When Mo2IrPt5 (space group Amm2) is calculated with GGA-PBEsol, the D(E) averaged from about 0.4 eV below to about 0.4 eV above E$_{F}$ is 0.916 states/eV per atom and the energy of mixing ΔE$_{mix}$ (reference states: MoIr$_{3}$ and MoPt$_{3}$, both in space group P63/mmc) is 32.59 meV per atom.
We ran HSE12s on a neutral Er monovacancy in Ir<sub>2</sub>ErSi<sub>2</sub> (space group No. 139) (25 atoms per supercell) (remark: doubtful) and found that its D(E) averaged from about 0.4 eV below to about 0.4 eV above E$_{F}$ is 0.264 states/eV per atom.
When the (110) surface of Ag2Cu3F8 (space group C2/m) (5.1 Å film) is calculated with HSE, the total magnetic moment per atom is 0.23 μB/atom.
We ran B3LYP on In$_{3}$GaAl$_{4}$N$_{8}$ (space group P3m1, #156) and found that its computed largest gap near E$_{F}$ is 1.829 eV and its computed occupied-unoccupied gap is 1.829 eV.